DFT results

hybrid DFT (HSE06) predicts that La on Hf's site next to interstitial H in HfO2 in Pca21 (charge +1, spin 1/2, about C1 symmetry, nucleus: Hf with 7 O at 2.02 to 2.29 Å, 2.09 Å from the atom with the most spin) (remark: a lower, rearranged state exists; the electron may be partly the host's own) has a net spin within the atom's Voronoi cell of -0.011 electrons, a PAW-sphere s spin population of the atom of -0.001 electrons and a N$_{d}$↑ − N$_{d}$↓ in the atom's PAW sphere of -0.011 electrons. hybrid DFT (HSE06) predicts that Si-site Ti next to C-site O (Ti$_\text{Si}$–O$_\text{C}$) in 4H-silicon carbide (4H polytype, charge -1, spin 1/2, on the hexagonal site of C and the quasi-cubic site of Si, about Cs symmetry, nucleus: Si with 4 C at 1.84 to 1.91 Å, 3.34 Å from the atom with the most spin, mean of 2 alike) has a net spin within the atom's Voronoi cell of 0.006 electrons, a PAW-sphere s spin population of the atom of 0.002 electrons, a p-orbital spin population in the atom's PAW sphere of 0.001 electrons and a N$_{d}$↑ − N$_{d}$↓ in the atom's PAW sphere of 0.001 electrons. DD-PBE0 on HSE06 geometries gives Hf on Si's site next to Hf on Si's site in α-quartz SiO2 in P3221 (charge +1, spin 1/2, about C1 symmetry, nucleus: Si with 4 O at 1.61 Å, 4.22 Å from the atom with the most spin) a net spin within the atom's Voronoi cell of 0.000 electrons. DD-PBE0 on HSE06 geometries predicts that the Li interstitial next to substitutional Au (Li$_\text{i}$–Au$_\text{Si}$) in silicon-I (charge -1, spin 1/2, about C1 symmetry, nucleus: Si with 3 Si at 2.32 to 2.36 Å, 1 Au at 2.41 Å and 1 Li at 2.69 Å, 3.81 Å from the atom with the most spin) has a net spin within the atom's Voronoi cell of 0.066 electrons. hybrid DFT (HSE06) predicts that N on P's site next to Si on Ga's site in zinc-blende GaP in F-43m (charge 0, spin 1/2, about Cs symmetry, nucleus: Ga with 4 P at 2.35 to 2.42 Å, 4.08 Å from the atom with the most spin) (remark: probably depends on the cell's size) has a net spin within the atom's Voronoi cell of 0.014 electrons, a PAW-sphere s spin population of the atom of 0.005 electrons, a p-orbital spin population in the atom's PAW sphere of 0.005 electrons and a N$_{d}$↑ − N$_{d}$↓ in the atom's PAW sphere of 0.002 electrons. hybrid DFT (HSE06) predicts that W on Hf's site next to interstitial H in HfZrO4 in Pc (polar orthorhombic phase, Hf and Zr in alternate (001) planes, charge +1, spin 1, about C1 symmetry, nucleus: W with 7 O at 2.03 to 2.21 Å and 1 H at 2.41 Å, part of the defect and with the most spin) has a net spin within the atom's Voronoi cell of 1.521 electrons, a PAW-sphere s spin population of the atom of 0.069 electrons, a p-orbital spin population in the atom's PAW sphere of 0.006 electrons, a N$_{d}$↑ − N$_{d}$↓ in the atom's PAW sphere of 1.454 electrons and a N$_{f}$↑ − N$_{f}$↓ in the atom's PAW sphere of 0.001 electrons. PBEsol on HSE06 geometries gives Zr-site Si next to Zr-site Si (Si$_\text{Zr}$–Si$_\text{Zr}$) in monoclinic zirconia in P2$_{1}$/c (charge -1, spin 1/2, about C1 symmetry, nucleus: Zr with 7 O at 2.02 to 2.29 Å, 3.26 Å from the atom with the most spin) (remark: this charge is never the stable one) a net spin within the atom's Voronoi cell of 0.107 electrons.